formula, space group, system, method, surface energy per unit area [J m⁻²]
rhombohedral MgAl10O16, "R3m, No. 160", (11-20) slab, r²SCAN, 2.01
C12N2Br2F8, P21/c, (10-1) surface, r2SCAN+D4, 0.11
tetragonal Fe2Pt, "I4/mmm, No. 139", (110) slab, r²SCAN, 2.00
triclinic CeHf7O16, "P1, No. 1", (001) slab, r²SCAN, 1.51
orthorhombic GdTiO3, -, (301) slab, r²SCAN, 1.47
tetragonal AlAsO4, "I-4, No. 82", (100) slab, r²SCAN, 1.01
orthorhombic Nb4GaC2, "Cmcm, No. 63", (001) slab, r²SCAN, 2.37
Ca2ZnGe3, Fddd, (112) surface, r²SCAN, 0.65
orthorhombic P4Se5, "Pna2_1, No. 33", (210) slab, r2SCAN+D4, 0.16
hexagonal LiCuGe, "P-6m2, No. 187", (10-11) slab, r²SCAN, 0.71
Ag2ZnSiTe4, I-4, "(101) surface, another cut", r2SCAN+rVV10, 0.43
orthorhombic BaMnF4, "Cmc2_1, No. 36", (061) slab, r2SCAN+U, 0.52
tetragonal ZnBeGe2N4, "I-4, No. 82", (100) slab, r²SCAN, 2.51
tetragonal Ti2ReB2, "P4/mbm, No. 127", (211) slab, r²SCAN, 3.47
stannite Ag2CdGeSe4, "I-42m, No. 121", (001) slab, r2SCAN+rVV10, 0.35
orthorhombic PrTiN2, "Pmmn, No. 59", (101) slab, r²SCAN, 1.45
Co3Si, P63/mmc, (10-10) surface, r²SCAN, 1.77
cubic ScNi3, "Pm-3m, No. 221", (210) slab, r²SCAN, 2.17
cubic Cu3Ni4ZrO12, "Im-3, No. 204", (211) slab, r²SCAN, 1.52
Sm2Ru5Ga9, I4/mmm, (110) surface, r²SCAN, 1.58
tetragonal Ca2ZrF8, "I-42m, No. 121", (111) slab, r²SCAN, 0.60
SrBr2, Pnma, (100) surface, r²SCAN, 0.15
orthorhombic Lu6Ni2Sn, "Immm, No. 71", "(110) slab, no spin", r²SCAN, 1.19
trigonal Al2TiN3, "P-3m1, No. 164", (01-12) slab, r²SCAN, 1.56